First-principles data

When gaseous SeCl(NHtBu) (name: (tert-butylamido)chloroselenium) is calculated with ωB97M-V//ωB97X-D3(BJ) (remark: not checked against measurements), the VIE is 8.68 eV and the adiabatic electron affinity EA_ad (anion fragments into a weakly bound complex) is 1.86 eV.